Computed values

Q: What does DFT-r2SCAN give for the (111) surface plane of zinc dihydride (ZnH₂) (P4₂/mnm, No. 136) (remark: perhaps lowered by a distortion)?
A: The surface energy is 0.35 J/m2.

Q: What does DFT-r2SCAN give for the (001) surface of NaZn9Ga2 (I41/amd)?
A: The surface energy is 0.77 J/m2.

Q: What does DFT-r2SCAN give for the (011̄3) surface plane of ZnBe₂Se₃ (P3m1, No. 156)?
A: The surface energy is 0.55 J/m2.

Q: What does r²SCAN+rVV10 give for the (101̄0) surface plane of Cu₂ZnGaSi₂P₃S₃ (P3₁, No. 144) (remark: may be polar)?
A: The surface energy is 0.89 J/m2.